Simulation summary

Q: What does r²SCAN+rVV10 give for the reaction SiH4(g) + Cl* → SiH3* + HCl(g) (exchange with a surface group; the two bonds swap partners) at a surface Si atom on Cl-Si(111) surface (periodic cell with a 1.15 nm² cross section)?
A: The Δμ$_⊥$ per cell (TS minus unreacted surface, positive toward vacuum) is 0.13 e Å, the Hirshfeld partial charge of the reacting Cl at the TS is -0.14 e, the Hirshfeld partial charge of the reacting H at the TS is 0.00 e and the change in outward dipole moment per cell from the pre-reaction to the post-reaction surface (any gaseous product removed) is 0.11 e Å.

Q: What does r²SCAN+rVV10 give for a neutral Ga atom on Si's site in H/Si(001)-(2×1) surface subjected to −3.0% in-plane biaxial strain (periodic cell with a 2.22 nm² cross section)?
A: The change in the cell's outward dipole (with Ga in the top atomic layer, from the slab with Ga in the ninth atomic layer) is -0.21 e Å, the change in the cell's outward dipole (with Ga in the second atomic layer, from the slab with Ga in the ninth atomic layer) is -0.10 e Å, the change in the cell's outward dipole (with Ga in the third atomic layer (between the dimer rows), from the slab with Ga in the ninth atomic layer) is -0.18 e Å, the change in the cell's outward dipole (with Ga in the third atomic layer (under a dimer row), from the slab with Ga in the ninth atomic layer) is -0.23 e Å, the change in the cell's outward dipole (with Ga in the fourth atomic layer (between the dimer rows), from the slab with Ga in the ninth atomic layer) is -0.06 e Å and the change in the cell's outward dipole (with Ga in the fourth atomic layer (under a dimer row), from the slab with Ga in the ninth atomic layer) is -0.12 e Å.